Calculated properties

DFT-LDA run on B8CrNi in C2/m finished: net magnetization = 0.00 μ_B/atom
HSEsol run on ORbScSe in Pmm2 finished: calculated minimum vertical band gap = 1.334 eV